Simulation summary

Crystal, Theory, Remark, ΔE_v (bottom layer relative to the top layer) [eV]
vertical TiNBr/In2Se3-tet heterostructure of monolayers, r²SCAN+rVV10 with HSE06 band edges, "unreliable, as it has next to no gap; this method failed a lab check: barrier for holes", 1.150
MoSe2 on HfS2, r²SCAN+rVV10 with HSE06 band edges, this method failed a lab check: barrier for holes, -1.231